| Formula | Symmetry | Theory | Result | measured |
|---|---|---|---|---|
| As₂O₅ | P2₁2₁2₁, orthorhombic | r²SCAN | E_f -1.21 eV/atom | formation enthalpy -924.9 kJ/mol (orthorhombic, 298.15 K) |
| TiCl₂ | R3̄m, rhombohedral | HSE06+D3 | calculated minimum vertical gap between the valence and conduction bands 1.49 eV; density ρ 3.46 g cm⁻³; formation energy ΔE_cp relative to the most competing phases 92 meV per atom | TiCl2 (CdI2 type, high-temperature modification, P-3m1): density 3.15 g/cm³ (powder, X-ray density) |
| W₂C | Pbcn, orthorhombic | r²SCAN | magnetic moment 0.00 μB/atom | - |
| TiC/HfO₂/SiO₂ structure (t_HfO₂ = 2.2 nm, t_SiO₂ = 0.4 nm) whose cap, oxygen, contact and second planes respectively contain 1 Al, 3 vacant site(s), 4 vacant site(s) and 3 O | - | GGA-PBE | interfacial work of separation 8.91 J/m² | - |